Calculated properties

Calculations on a random substitutional alloy of MgSixGe1−xP2 (x = 0.5) (#122) with r2SCAN meta-GGA yield an energy of formation of -0.46 eV per atom.